Relaxed structures from a DFT study of O on As's site at the As core of the Lomer edge dislocation in GaAs (F-43m)

They can include metastable forms and reference structures, such as a clean host or a free molecule. Learned potentials proposed many of the starting structures, and made any amorphous part.

The defect in the dipole's cell (As279Ga280O, charge +1), relaxed in r2SCAN:
560
Lattice="19.9079 -20.1493 -2.0116 19.9108 20.1493 1.9971 0 0 16.0337" pbc="T T T"
Ga 19.986 -17.996 -0.014
As 22.074 -16.557 -0.014
As 18.124 -16.486 -0.018
Ga 24.45 -12.275 -0.013
Ga 20.46 -12.246 -0.014
Ga 16.561 -12.145 -0.015
Ga 12.638 -11.998 0.001
As 26.522 -10.87 -0.011
As 18.544 -10.755 -0.014
As 22.467 -10.808 -0.014
As 10.62 -10.689 -0.003
As 14.643 -10.689 -0.011
Ga 8.621 -6.686 -0.003
Ga 12.598 -6.688 -0.01
Ga 16.505 -6.575 -0.013
Ga 20.374 -6.483 -0.013
Ga 24.382 -6.467 -0.014
Ga 28.474 -6.345 -0.004
Ga 32.57 -6.329 0
As 10.614 -5.375 -0.005
As 6.717 -5.237 -0.002
As 14.507 -5.234 -0.008
As 18.358 -5.043 -0.01
As 22.315 -5.03 -0.013
As 26.347 -4.968 -0.011
As 34.669 -4.904 0.024
As 30.521 -4.798 0.016
Ga 11.822 -1.251 -0.001
Ga 9.389 -1.25 -0.006
Ga 5.552 -0.829 -0.003
Ga 15.666 -0.826 -0.006
Ga 1.548 -0.744 -0.002
Ga 19.684 -0.743 -0.007
Ga 23.727 -0.695 -0.004
Ga 37.331 -0.681 -0.011
Ga 27.836 -0.621 0.006
Ga 33.214 -0.604 -0.011
As 31.781 1.36 0.129
As 19.613 -19.391 1.995
Ga 18.323 -15.081 1.993
Ga 22.284 -15.134 1.992
As 20.356 -13.662 1.992
As 24.367 -13.729 1.991
As 16.502 -13.508 1.994
Ga 18.543 -9.367 1.993
Ga 22.467 -9.365 1.992
Ga 26.511 -9.377 1.993
Ga 30.526 -9.376 1.994
Ga 10.615 -9.346 1.998
Ga 14.636 -9.344 1.993
As 8.607 -8.027 2.003
As 12.628 -8.028 1.996
As 16.585 -7.94 1.994
As 20.477 -7.902 1.993
As 24.467 -7.923 1.992
As 28.514 -7.851 1.995
Ga 10.601 -4.043 1.999
Ga 6.83 -3.875 2.003
Ga 14.379 -3.875 1.995
Ga 18.152 -3.632 1.994
Ga 22.12 -3.601 1.991
Ga 26.207 -3.513 1.991
Ga 34.783 -3.409 2.036
Ga 30.482 -3.264 2.021
As 8.78 -2.527 1.996
As 12.433 -2.527 2.006
As 5.115 -2.22 2.001
As 16.102 -2.217 2
As 20.034 -2.147 1.999
As 24.032 -2.117 1.998
As 37.008 -2.098 1.994
As 28.157 -1.991 2.031
Ga 8.194 1.908 1.998
Ga 13.026 1.908 2.002
Ga 4.078 2.1 1.999
Ga 17.154 2.099 1.999
Ga 21.169 2.151 1.996
Ga 25.106 2.212 2.002
Ga 35.988 2.244 1.979
As 10.616 3.113 2
As 6.26 3.471 1.997
As 14.973 3.465 2.004
As 19.075 3.587 2.002
As 23.047 3.644 1.998
As 26.801 3.888 2.01
As 34.289 3.91 2.015
Ga 8.61 7.734 2
Ga 12.629 7.737 2.002
Ga 16.692 7.875 2.003
Ga 20.683 7.902 2.002
Ga 24.591 7.992 1.999
Ga 28.513 8.145 1.995
As 10.619 9.264 2.002
As 14.622 9.285 2.003
As 18.673 9.345 2.003
As 22.606 9.385 2
As 26.509 9.454 1.995
Ga 24.632 13.569 1.997
Ga 16.735 13.725 2.016
Ga 20.761 13.668 1.998
As 18.82 15.128 1.997
As 22.78 15.101 1.996
As 32.801 -1.838 2.084
As 30.542 4.137 2.094
Ga 28.78 2.532 2.168
Ga 32.32 2.559 2.306
Ga 19.985 -17.995 4.003
As 22.073 -16.557 3.997
As 18.123 -16.486 4.004
Ga 24.449 -12.275 3.997
Ga 20.46 -12.245 3.998
Ga 16.561 -12.145 4.002
Ga 12.638 -11.998 3.992
As 26.521 -10.87 3.997
As 18.544 -10.755 4
As 22.467 -10.807 3.997
As 10.62 -10.689 4.001
As 14.643 -10.689 3.998
Ga 8.62 -6.686 4.007
Ga 12.598 -6.687 3.999
Ga 16.504 -6.575 3.999
Ga 20.374 -6.482 3.999
Ga 24.38 -6.466 3.998
Ga 28.467 -6.345 3.997
Ga 32.565 -6.331 3.997
As 10.614 -5.374 4.005
As 6.717 -5.236 4.008
As 14.507 -5.234 4.002
As 18.356 -5.042 4.001
As 22.313 -5.027 3.999
As 26.342 -4.966 3.998
As 34.677 -4.926 3.996
As 30.512 -4.803 3.997
Ga 9.389 -1.252 4.004
Ga 11.819 -1.254 4.008
Ga 5.563 -0.829 4.006
Ga 15.651 -0.827 4.003
Ga 1.577 -0.744 4.007
Ga 19.648 -0.744 4.002
Ga 23.64 -0.704 4
Ga 37.414 -0.701 3.993
Ga 27.7 -0.494 3.998
Ga 33.296 -0.193 3.994
As 7.755 0.524 4.002
As 13.465 0.521 4.01
As 3.702 0.698 4.005
As 17.524 0.695 4.006
As 21.525 0.75 4.003
As 25.488 0.812 4
As 35.609 0.871 3.992
As 29.441 1.106 3.998
O 32.511 1.591 3.995
Ga 10.618 4.645 4.005
Ga 6.421 4.917 4.003
Ga 14.813 4.914 4.008
Ga 18.862 5.011 4.006
Ga 22.833 5.055 4.003
Ga 26.673 5.27 3.999
Ga 34.413 5.304 3.994
Ga 30.523 5.561 3.996
As 8.591 6.226 4.004
As 12.646 6.226 4.006
As 16.778 6.416 4.008
As 20.797 6.479 4.007
As 24.667 6.618 4.002
As 28.511 6.818 3.998
As 32.545 6.814 3.994
Ga 14.628 10.781 4.007
Ga 18.667 10.794 4.007
Ga 22.599 10.778 4.005
Ga 26.51 10.798 4.002
As 16.664 12.245 4.008
As 20.663 12.246 4.004
As 24.56 12.201 4.003
As 12.623 12.308 4.008
Ga 22.975 16.514 4.001
Ga 19.009 16.556 3.999
As 21.098 18.003 4.001
Ga 32.318 2.558 5.684
Ga 28.779 2.532 5.827
As 32.801 -1.838 5.905
As 30.541 4.137 5.897
As 19.569 -19.396 6.002
Ga 18.319 -15.086 6.009
Ga 22.279 -15.135 6.003
As 20.349 -13.664 6.004
As 24.363 -13.73 6.001
As 16.477 -13.536 5.994
Ga 18.543 -9.367 6.005
Ga 22.466 -9.365 6.003
Ga 26.51 -9.377 6.001
Ga 30.526 -9.375 6.001
Ga 10.615 -9.349 6.004
Ga 14.634 -9.347 6.003
As 8.608 -8.029 6.012
As 12.627 -8.029 6.005
As 16.582 -7.943 6.005
As 20.476 -7.902 6.005
As 24.466 -7.923 6.003
As 28.513 -7.851 5.999
Ga 10.601 -4.044 6.01
Ga 6.831 -3.877 6.015
Ga 14.379 -3.876 6.006
Ga 18.152 -3.633 6.006
Ga 22.12 -3.601 6.008
Ga 26.207 -3.513 6.005
Ga 34.784 -3.409 5.955
Ga 30.482 -3.263 5.973
As 8.78 -2.527 6.007
As 12.433 -2.527 6.015
As 5.115 -2.22 6.01
As 16.101 -2.217 6.008
As 20.033 -2.148 6.005
As 24.032 -2.117 6.001
As 37.008 -2.098 5.993
As 28.156 -1.991 5.965
Ga 8.194 1.909 6.008
Ga 13.026 1.909 6.013
Ga 4.077 2.101 6.011
Ga 17.155 2.099 6.011
Ga 21.169 2.151 6.01
Ga 25.106 2.213 5.997
Ga 35.987 2.245 6.004
As 10.616 3.113 6.011
As 6.259 3.471 6.007
As 14.973 3.464 6.014
As 19.076 3.586 6.013
As 23.048 3.644 6.01
As 26.801 3.889 5.987
As 34.287 3.909 5.972
Ga 8.609 7.734 6.009
Ga 12.628 7.736 6.01
Ga 16.693 7.875 6.012
Ga 20.683 7.901 6.011
Ga 24.591 7.992 6.006
Ga 28.514 8.145 6
As 10.618 9.263 6.009
As 14.621 9.284 6.01
As 18.673 9.344 6.011
As 22.606 9.385 6.009
As 26.509 9.454 6.009
Ga 24.632 13.569 6.009
Ga 16.744 13.714 6.009
Ga 20.761 13.669 6.008
As 18.821 15.129 6.007
As 22.781 15.102 6.006
As 31.779 1.359 7.861
Ga 30.566 5.46 7.915
Ga 19.963 -17.999 8.008
As 22.057 -16.561 8.005
As 18.085 -16.508 8.005
Ga 24.447 -12.276 8.005
Ga 16.548 -12.162 8.001
Ga 20.455 -12.247 8.009
Ga 12.627 -12.017 7.994
As 26.52 -10.87 8.005
As 18.532 -10.766 8.005
As 22.463 -10.809 8.007
As 10.619 -10.698 8.005
As 14.632 -10.703 8.001
Ga 8.622 -6.69 8.018
Ga 12.597 -6.691 8.01
Ga 16.502 -6.578 8.01
Ga 20.373 -6.484 8.011
Ga 24.381 -6.466 8.009
Ga 28.474 -6.345 7.998
Ga 32.57 -6.329 7.994
As 10.614 -5.376 8.015
As 6.719 -5.239 8.018
As 14.506 -5.237 8.013
As 18.355 -5.045 8.011
As 22.314 -5.03 8.011
As 26.347 -4.968 8.007
As 34.669 -4.904 7.968
As 30.521 -4.798 7.978
Ga 11.822 -1.25 8.016
Ga 9.389 -1.248 8.012
Ga 5.552 -0.828 8.014
Ga 15.667 -0.825 8.012
Ga 1.547 -0.742 8.014
Ga 19.685 -0.742 8.009
Ga 23.729 -0.696 8.003
Ga 37.33 -0.681 7.998
Ga 27.833 -0.62 7.989
Ga 33.217 -0.603 7.999
As 7.749 0.524 8.01
As 13.474 0.52 8.019
As 3.685 0.696 8.013
As 17.546 0.693 8.015
As 21.578 0.748 8.01
As 25.618 0.821 8.001
As 35.443 0.836 7.99
As 29.292 1.345 7.95
Ga 10.618 4.645 8.015
Ga 6.418 4.917 8.013
Ga 14.815 4.914 8.017
Ga 18.867 5.011 8.016
Ga 22.84 5.053 8.012
Ga 26.694 5.263 7.983
Ga 34.373 5.276 7.982
As 8.59 6.225 8.014
As 12.647 6.226 8.015
As 16.781 6.416 8.017
As 20.803 6.478 8.017
As 24.681 6.609 8.005
As 28.561 6.767 7.972
As 32.531 6.8 7.981
Ga 14.628 10.781 8.012
Ga 18.668 10.794 8.014
Ga 22.599 10.777 8.014
Ga 26.509 10.797 8.013
As 16.664 12.245 8.01
As 20.664 12.245 8.013
As 24.56 12.2 8.014
As 12.623 12.307 8.009
Ga 22.977 16.513 8.013
Ga 19.01 16.556 8.013
As 21.1 18.002 8.008
Ga 32.262 2.664 9.935
As 19.561 -19.399 10.011
Ga 18.303 -15.099 10.01
Ga 22.273 -15.137 10.009
As 20.339 -13.672 10.009
As 24.36 -13.732 10.008
As 16.475 -13.533 10.01
Ga 10.614 -9.362 10.015
Ga 14.626 -9.363 10.011
Ga 18.535 -9.375 10.011
Ga 22.466 -9.365 10.01
Ga 26.512 -9.377 10.008
Ga 30.528 -9.375 10.007
As 8.611 -8.037 10.02
As 12.624 -8.038 10.013
As 16.575 -7.952 10.012
As 20.471 -7.908 10.012
As 24.467 -7.924 10.012
As 28.517 -7.85 10.004
Ga 10.602 -4.043 10.017
Ga 6.832 -3.874 10.022
Ga 14.382 -3.872 10.013
Ga 18.16 -3.63 10.012
Ga 22.134 -3.595 10.011
Ga 26.225 -3.511 10.009
Ga 34.82 -3.495 10.002
Ga 30.516 -3.341 10.005
As 8.781 -2.525 10.014
As 12.434 -2.526 10.023
As 5.113 -2.22 10.018
As 16.108 -2.217 10.017
As 20.046 -2.147 10.014
As 24.056 -2.112 10.01
As 36.993 -2.103 10.002
As 28.22 -2.012 10.006
As 32.82 -2.002 10.006
Ga 8.189 1.909 10.016
Ga 13.032 1.908 10.021
Ga 4.065 2.099 10.018
Ga 17.166 2.098 10.018
Ga 21.187 2.146 10.015
Ga 25.132 2.197 10.007
Ga 35.936 2.204 9.999
Ga 28.811 2.65 9.978
As 10.616 3.112 10.019
As 6.252 3.469 10.015
As 14.98 3.463 10.023
As 19.089 3.583 10.02
As 23.068 3.637 10.016
As 26.786 3.913 10.004
As 34.285 3.922 9.996
As 30.533 4.261 9.987
Ga 8.609 7.735 10.017
Ga 12.63 7.737 10.018
Ga 16.695 7.875 10.02
Ga 20.687 7.9 10.019
Ga 24.599 7.984 10.009
Ga 28.534 8.109 9.984
As 10.619 9.264 10.016
As 14.623 9.285 10.017
As 18.677 9.344 10.019
As 22.613 9.38 10.016
As 26.529 9.431 10.004
Ga 24.635 13.564 10.022
Ga 16.735 13.725 10.001
Ga 20.762 13.667 10.018
As 18.821 15.127 10.016
As 22.783 15.098 10.017
Ga 19.963 -17.999 12.014
As 22.058 -16.561 12.012
As 18.085 -16.508 12.014
Ga 24.448 -12.275 12.012
Ga 16.548 -12.163 12.02
Ga 20.456 -12.249 12.01
Ga 12.627 -12.018 12.032
As 26.522 -10.868 12.013
As 18.532 -10.767 12.015
As 22.463 -10.81 12.011
As 10.619 -10.699 12.026
As 14.632 -10.704 12.021
Ga 8.623 -6.69 12.022
Ga 12.598 -6.691 12.013
Ga 16.504 -6.576 12.012
Ga 20.377 -6.481 12.013
Ga 24.386 -6.462 12.014
Ga 28.473 -6.359 12.014
Ga 32.578 -6.353 12.014
As 10.615 -5.376 12.02
As 6.719 -5.238 12.023
As 14.506 -5.236 12.017
As 18.358 -5.043 12.015
As 22.319 -5.026 12.015
As 26.357 -4.964 12.014
As 34.688 -4.949 12.013
As 30.524 -4.833 12.013
Ga 9.389 -1.248 12.02
Ga 11.822 -1.25 12.024
Ga 5.549 -0.828 12.022
Ga 15.671 -0.825 12.02
Ga 1.542 -0.742 12.023
Ga 19.691 -0.742 12.018
Ga 23.734 -0.698 12.017
Ga 37.324 -0.691 12.01
Ga 27.831 -0.617 12.015
Ga 33.225 -0.605 12.012
As 7.747 0.523 12.019
As 13.477 0.519 12.027
As 3.681 0.696 12.021
As 17.551 0.693 12.023
As 21.585 0.747 12.02
As 25.625 0.819 12.018
As 35.435 0.827 12.009
As 29.298 1.345 12.013
As 31.782 1.363 12.012
Ga 10.618 4.646 12.022
Ga 6.416 4.916 12.02
Ga 14.817 4.914 12.025
Ga 18.87 5.01 12.023
Ga 22.844 5.049 12.021
Ga 26.69 5.275 12.015
Ga 34.372 5.283 12.009
Ga 30.539 5.539 12.013
As 8.589 6.226 12.021
As 12.648 6.227 12.023
As 16.783 6.416 12.025
As 20.805 6.476 12.025
As 24.677 6.614 12.019
As 28.531 6.808 12.015
As 32.537 6.819 12.01
Ga 14.631 10.783 12.018
Ga 18.667 10.799 12.017
Ga 22.605 10.773 12.022
Ga 26.525 10.771 12.019
As 20.669 12.243 12.021
As 24.575 12.183 12.02
As 12.627 12.309 12.012
As 16.663 12.253 12.01
Ga 22.974 16.516 12.018
Ga 19.005 16.562 12.018
As 21.094 18.002 12.016
As 19.571 -19.396 14.02
Ga 18.319 -15.086 14.011
Ga 22.28 -15.135 14.015
As 20.349 -13.665 14.014
As 24.364 -13.73 14.015
As 16.478 -13.536 14.027
Ga 18.542 -9.368 14.014
Ga 22.467 -9.366 14.015
Ga 26.513 -9.377 14.019
Ga 30.528 -9.375 14.021
Ga 10.615 -9.35 14.026
Ga 14.634 -9.347 14.017
As 8.608 -8.03 14.028
As 12.627 -8.029 14.02
As 16.583 -7.943 14.017
As 20.477 -7.904 14.015
As 24.468 -7.924 14.016
As 28.517 -7.85 14.024
Ga 10.602 -4.044 14.023
Ga 6.831 -3.875 14.028
Ga 14.382 -3.873 14.019
Ga 18.16 -3.631 14.019
Ga 22.134 -3.596 14.02
Ga 26.224 -3.512 14.021
Ga 34.82 -3.495 14.023
Ga 30.516 -3.343 14.022
As 8.781 -2.527 14.021
As 12.434 -2.527 14.031
As 5.113 -2.221 14.026
As 16.108 -2.218 14.024
As 20.045 -2.148 14.022
As 24.055 -2.113 14.023
As 36.993 -2.103 14.019
As 28.22 -2.013 14.022
As 32.819 -2.003 14.017
Ga 8.189 1.909 14.024
Ga 13.032 1.908 14.029
Ga 4.065 2.099 14.025
Ga 17.165 2.097 14.026
Ga 21.186 2.147 14.024
Ga 25.132 2.197 14.03
Ga 35.936 2.204 14.02
Ga 28.81 2.65 14.049
As 10.616 3.112 14.026
As 6.252 3.469 14.023
As 14.98 3.464 14.03
As 19.088 3.584 14.028
As 23.068 3.637 14.027
As 26.786 3.913 14.027
As 34.286 3.923 14.024
As 30.533 4.261 14.039
Ga 8.61 7.737 14.025
Ga 12.631 7.74 14.026
Ga 16.694 7.878 14.027
Ga 20.683 7.905 14.026
Ga 24.599 7.983 14.029
Ga 28.533 8.108 14.045
As 10.62 9.267 14.025
As 14.623 9.29 14.026
As 18.672 9.352 14.027
As 22.613 9.38 14.027
As 26.528 9.43 14.033
Ga 24.636 13.565 14.019
Ga 16.751 13.701 14.025
Ga 20.762 13.671 14.023
As 18.821 15.129 14.022
As 22.784 15.099 14.02
Ga 32.263 2.665 14.088
As 7.749 0.523 16.027
As 13.474 0.52 16.035
As 3.685 0.696 16.03
As 17.545 0.693 16.031
As 21.577 0.748 16.029
As 25.619 0.819 16.034
As 35.443 0.835 16.028
Ga 10.619 4.646 16.029
Ga 6.419 4.917 16.027
Ga 14.815 4.915 16.032
Ga 18.866 5.012 16.03
Ga 22.838 5.054 16.029
Ga 26.694 5.262 16.049
Ga 34.373 5.276 16.038
As 8.591 6.227 16.028
As 12.647 6.228 16.03
As 16.78 6.418 16.032
As 20.801 6.48 16.029
As 24.681 6.608 16.034
As 32.531 6.8 16.041
Ga 14.63 10.783 16.034
Ga 18.664 10.798 16.036
Ga 22.599 10.777 16.028
Ga 26.509 10.797 16.024
As 20.664 12.245 16.027
As 24.56 12.2 16.025
As 12.626 12.309 16.039
As 16.661 12.253 16.04
Ga 22.975 16.513 16.025
Ga 19.006 16.561 16.027
As 21.095 18.001 16.024
As 29.293 1.345 16.077
Ga 30.566 5.461 16.11
As 28.561 6.767 16.057
